AuBaO2 (C2/m)
functional: HSE
DOS within ~0.4 eV of EF: 1.057 states/eV per atom

Li2NaKSe2 (P4mm)
functional: r²SCAN
formation energy per atom: -1.38 eV atom⁻¹

CuAu2In (P4/mmm)
functional: GGA-PBEsol
Debye characteristic temperature from elastic data: 178.8 K

ordered CdS0.25Se0.75 (Pm), (001) plane strained biaxially by +0.8%
functional: DFT-LDA
mean atomic volume: 26.7 Å^3/atom

Ta2BiInO8 (P-1), (001) plane strained biaxially by +0.8%
functional: GGA-PBEsol
mean atomic volume: 12.8 Å^3/atom

Sc2RhNi (P4/mmm)
functional: optB86b-vdW
DOS within ~0.2 eV of EF: 0.511 states/eV per atom
mean carrier speed at the Fermi energy: 4.892 10⁵ m/s

VNbY2O8 (I-4)
functional: PET-OMat-S (machine-learned potential)
polycrystalline shear modulus in the Voigt-Reuss-Hill approximation: 36.28 GPa
E_VRH: 99.82 GPa
highest zone-center phonon frequency of the computed cell: 786.0 cm-1
νH: 0.376
isotropic aggregate VP: 6.056 km/s
vt (polycrystal): 2.702 km/s

Ti3Se2Te4 (P-3m1)
functional: r2SCAN+D3(BJ)
elastic constant C33: 37.66 GPa
elastic constant C44: 16.21 GPa
νH: 0.222

GaIrNbLi (F-43m)
functional: DFT-LDA
mean atomic volume: 13.8 Å^3/atom

Zn2IrMg (P4/mmm)
functional: SevenNet-0 (machine-learned potential)
mean atomic volume: 14.8 Å^3/atom

InK2CsCl4 (P2/m)
functional: GGA-PBEsol
computed minimum direct energy gap: 3.424 eV

SnRb4P2 (R-3m)
functional: HSEsol
remark: without LO-TO splitting
highest optical phonon frequency at Γ: 338 cm-1

Ga2C (P-3m1)
functional: DFT-LDA
formation energy per atom: 0.56 eV atom⁻¹

Sc2LuS4 (C2/m)
functional: WC
remark: doubtful: it includes the strain energy of another functional's geometry
E_mix (ref. Sc3S4 and Lu3S4, both C2/m): -0.473 meV atom⁻¹

In2GaAl2Sb5 (I-4m2)
functional: OFR2
mean atomic volume: 31.0 Å^3/atom

ScYP2 (R-3m)
functional: GGA-PBEsol
remark: without LO-TO splitting
highest optical phonon frequency at Γ: 321 cm-1